Cl substituting for Al at the Σ5 (310)[001] symmetric tilt grain boundary in RhAl with the CsCl structure, Al-site substitution at the site of greatest compression, GB area per solute 0.84 nm² by r2SCAN (remark: not checked against measurements) => E_seg vs. substitutional solute in bulk RhAl (E_seg < 0: segregation favored) 0.38 eV
Si-N cleavage reaction in the SiN_x wet etch by aqueous HF (model cluster Si(OH)₃-NH₂), associative pathway, 6 additional explicit waters, etchant concentration 1 mol/L by ωB97M-V/SMD//B3LYP-D4 (remark: this method missed its lab check; ωB97M-V's Si-N barriers are far below those from measured etch rates) => activation free energy at 25 °C (largest rise from the reactants or any earlier minimum) 29.6 kJ mol⁻¹, log10 k (Eyring, per bond, k in s⁻¹, 25 °C, 1 M etchant) 7.6, log10 of the bimolecular Eyring rate constant per bond (L mol⁻¹ s⁻¹, 25 °C, dilute limit) 9.7
amorphous In-Zn mixed oxide with a molar In-to-Zn ratio of 5:1, In atom (bonded to 5 O; 3.64 Å from the defect) at an O vacancy (charge +2; the missing O was bonded to 3 In; nearest metals In at 1.9 Å, In at 2.1 Å, In at 3.0 Å, In at 3.6 Å and In at 3.7 Å) by HSE06 on r2SCAN geometries (remark: such values missed their lab check, which had only other elements; a learned potential made the glass; includes a lasting rearrangement of the glass) => ¹¹⁵In quadrupolar coupling constant C_Q 342 MHz
gaseous LaI3, name: lanthanum triiodide by binary-encounter-Bethe (BEB) theory on G0W0 levels//ωB97X-D3(BJ) (remark: not checked against measurements) => Maxwellian electron-impact ionization rate coefficient at Te = 2 eV 1.4e-15 m³/s, Maxwellian electron-impact ionization rate coefficient at Te = 3 eV 9.9e-15 m³/s, Maxwellian electron-impact ionization rate coefficient at Te = 5 eV 5.3e-14 m³/s, Maxwellian electron-impact ionization rate coefficient at Te = 10 eV 2.2e-13 m³/s
zirconium silicide (ZrSi₂) (Cmcm), Ir diffusing by the vacancy mechanism, Zr-site substitution with a V_Zr partner, c < a < b setting, rich conditions bounded by elemental references or zero vacancy formation energy, other phases neglected by optB86b-vdW on r2SCAN geometries (remark: the same calculation in r2SCAN missed its lab check; an upper bound; diffusion in real samples may be far faster) => activation energy of diffusion with equilibrium vacancies, Zr-rich 6.99 eV, activation energy of diffusion with equilibrium vacancies, Si-rich 4.98 eV
reaction Si2Cl6* → 2 SiCl3* on Si-terminated IrSi(011) (axes b < a < c) precovered with 3.8 PF3 per nm², A = 1.57 nm² by harmonic transition-state theory on optB88-vdW//rev-vdW-DF2 (remark: the same calculation in rev-vdW-DF2 missed its lab check on clean surfaces' barriers; only an estimate, as no saddle converged; may be too fast, as any rise to the separated fragments isn't counted) => log10 of the forward rate coefficient in s⁻¹ at 200 °C -11.5, log10 of the forward rate coefficient in s⁻¹ at 300 °C -7.5, log10 of the forward rate coefficient in s⁻¹ at 400 °C -4.6, log10(sr) at 300 °C, with sr the reactive sticking coefficient without blocking by the layer -18.2
h-BN (P63/mmc), C on B's site next to interstitial H, at the measured lattice, charge +1, spin 1/2, about C3v symmetry, nucleus: B with 3 N at 1.44 to 1.47 Å, 2.37 Å from the atom with the most spin, mean of 3 alike by r2SCAN on HSE06 geometries (remark: this charge is never the stable one; in a test radical the isotropic part was over 25% off the all-electron value) => ¹¹B isotropic HFCC -3.23 MHz, dipolar hyperfine coupling T of ¹¹B (A∥ = a_iso + 2T) 0.73 MHz
CuCl(110), reaction Cu(py)* + pyridine(g) → Cu(py)2* (py = pyridine) at a top Cu atom (originally bonded to 3 Cl), cell area 1.60 nm² by RPBE//r2SCAN+rVV10 (remark: not checked against measurements; the whole slab distorted, so it may not be the real surface) => ΔE of ligand uptake 0.01 eV
amorphous In-Ga mixed oxide with a molar In-to-Ga ratio of 1:1, O atom (of those within 4 Å) whose 1s level changes most at an O vacancy holding one H (charge -1; with two electrons trapped on metals) by r2SCAN (remark: such values missed their lab check; a learned potential made the glass; some sites may ionize in a larger cell; some sites aren't minima in HSE06; some sites include a lasting rearrangement of the glass; most sites are probably less stable than at charge +1) => average magnitude of C_Q = e²qQ/h for ¹⁷O across 33 sites 3.84 MHz, smallest absolute ¹⁷O quadrupole coupling constant C_Q among 33 sites 1.53 MHz, ¹⁷O NMR quadrupolar coupling magnitude abs(C_Q), highest of 33 sites 5.84 MHz, site-to-site variation in the absolute ¹⁷O quadrupole coupling constant C_Q (1σ, 33 sites) 1.25 MHz, average absolute ¹⁷O quadrupole coupling constant C_Q for the 10 sites where O is bonded to 2 In and 1 Ga 4.40 MHz, site-averaged ¹⁷O quadrupolar coupling magnitude abs(C_Q) over 4 sites bonded to 3 In 4.03 MHz
solid Ti2(dmae)4(C2H4O2)2 (C2H4O2 has SMILES [O-]CC[O-]), crystal of discrete molecules packed in P1̄, 1 f.u. in the primitive cell by rev-vdW-DF2 => mass density 1.391 g/cc, lowest Γ-point optical phonon wavenumber 34 cm⁻¹
vanadium silicide (VSi₂) (P6₂22), He bound to the Si vacancy by RPBE on rescaled r2SCAN geometries (remark: not checked against measurements) => log10 of the vacancy concentration per host atom required to trap 50% of the He at 100 °C -42.7, log10 of the vacancy concentration per host atom required to trap 50% of the He at 400 °C -23.8, log10 of the vacancy concentration per host atom required to trap 50% of the He at 800 °C -14.9
tetragonal SrTiO₃ (I4/mcm), defect pair of interstitial H and a Mg substitutional on Ti, charge -1, Cs symmetry, atom: the defect's Mg, with 6 O and 1 H as neighbours by r2SCAN (remark: the perfect host has unstable modes in r2SCAN) => largest principal self-force constant with all other atoms frozen 16.3 eV/Å², intermediate principal value of the onsite force-constant tensor Φii (all other atoms clamped) 12.9 eV/Å², self-force constant along the softest principal axis with the rest of the lattice frozen 12.8 eV/Å²